According to a mean-field microkinetic model on r2SCAN+rVV10//rev-vdW-DF2 (worse than guessing on published processes), thermal ALD of Ir on Ir(100) from Ir(acac)(CO)2, then O3 (doses: 10 Pa for 2 s then 100 Pa for 10 s, with 5 s purges, acac: acetylacetonate) (remark: this model missed its lab check; the model has no sink for the precursor's carbon, so any that stays limits growth) has a lowest temperature of the ALD window (scanned from 50 to 400 °C) of 75 °C.